## VSi2 (P6222)
RPBE on rescaled r2SCAN geometries results
DOS_bulk(EF): 0.732 states/(eV atom)

## PtAl (P213, no. 198)
PBEsol on rescaled r2SCAN geometries results
DOS_bulk(EF): 0.149 states/(eV atom)

## TiN (Fm-3m, no. 225)
DFT (r2SCAN) results
DOS_bulk(EF): 0.409 states/(eV atom)

## WSi2 (I4/mmm)
PBEsol on rescaled r2SCAN geometries results
DOS_bulk(EF): 0.0730 states/(eV atom)